Formula; Space group; Method; Calculated band-gap energy [eV]; experimental value
AlPO4 (aluminium phosphate); P2_1; r2SCAN0; 8.57; AlPO4 (phase not stated): optical gap = 8.1 eV
calcium metaborate(II); -; HSE06; 7.91; -
AuSnBO4; P1; r2SCAN+rVV10; 0.00; -
Na3Os2Sb5; P21/c; r²SCAN; 0.00; -
MnGa2Si3; Pbcn; r²SCAN; 0.00; -
LiCdCo2Mn4S8; P-42m; r²SCAN; 0.00; -
AlMoO4F; C2/c; HSE06; 5.35; -
RbBi3S5; Pnma; HSE06; 2.00; -
NaCuVF7; C2/c; HSE06; 3.61; -
B2O3 (boron trioxide); R-3c; HSE06; 6.73; B2O3 (α, hexagonal, P3121): band gap = 9.0 eV
Co4Ni8CuZn3; Pm-3m; r²SCAN; 0.00; -
K4MnGa3O8(OH)4; P1; HSE06; 2.16; -
MgBe7S8; C2; HSE06; 4.13; -
Cs12Pb12B12Se37; P1; r2SCAN+rVV10; 2.27; -
BiSbCl8; P2; HSE06; 2.29; -
MgSiO3 (magnesium metasilicate); C2/m; r²SCAN; 5.22; MgSiO3 (enstatite, Pbca): band gap = 8.8 eV (300 K, normal-incidence specular reflectance)